First-principles data

| compound | symmetry | system | theory | result |
|---|---|---|---|---|
| MoOs3 | P63/mmc | - | r²SCAN | density 19.26 g/cm³; energy above competing phases -8 meV/atom; cohesive energy 7.48 eV/atom; states at Fermi level 0.77 per eV per atom |
| La6ZnSi2 | Ama2 | (031) surface | r²SCAN | surface energy 0.8 J/m² |
| A15 IrNb3(3 2 1) | - | - | r²SCAN | work function 3.9 eV |
| iridium antimonide IrSb2 | P21/c | temperature: 300 | HSE | lattice thermal conductivity in its best direction at 300 K by the Boltzmann equation in HSE06 23.71 W/(m K); mean lattice thermal conductivity with one isotope of each element at 300 K by the Boltzmann equation in HSE06 22.21 W/(m K); share of the heat-carrying phonons' scattering that is by four-phonon collisions at 300 K by the Boltzmann equation in HSE06 3.2 %; free path beyond which half of the heat is carried at 300 K by the Boltzmann equation in HSE06 116.8 nm; lattice thermal conductivity along a at 300 K by the Boltzmann equation in HSE06 21.27 W/(m K); lattice thermal conductivity along b at 300 K by the Boltzmann equation in HSE06 22.89 W/(m K) |
| palladium diantimonide | Pa-3 | - | r2SCAN+rVV10 | shear modulus 38 GPa; Young's modulus 102 GPa |
| lutetium uranium oxide Lu2UO6 | P321 | - | r²SCAN | density 8.94 g/cm³; energy above competing phases 64 meV/atom; cohesive energy 7.09 eV/atom |
| Sc-Ni-Al compound Sc11Ni4Al9 | Cmmm | - | r²SCAN | shear modulus 58 GPa; Young's modulus 144 GPa |
| Pr-Co-Ni compound Pr4CoNi | Pmc21 | - | r²SCAN | formation energy 0.0 eV per atom |
| Li-Mg-Au compound LiMg8Au6 | R-3 | - | r²SCAN | net magnetic moment 0.0 μB per atom |
| Zr2PtSi2 | C2/m | - | r²SCAN | volume 17 Å³ per atom |
| In2SbP | I-42d | - | r²SCAN | net magnetic moment 0.0 μB per atom |
| Sr2Co(SeO3)3 | P-1 | temperature: 300 | Boltzmann equation in PET-OMat, on a structure that the potential relaxed and DFT didn't | mean width of the phonons, as a share of their frequency, at 300 K by the Boltzmann equation in a learned potential 6.18 %; share of the lattice thermal conductivity that is tunnelling between modes at 300 K by the Boltzmann equation in a learned potential 42.34 %; share of the heat-carrying phonons' scattering that is by four-phonon collisions at 300 K by the Boltzmann equation in a learned potential 20.7 %; free path beyond which half of the heat is carried at 300 K by the Boltzmann equation in a learned potential 8.3 nm |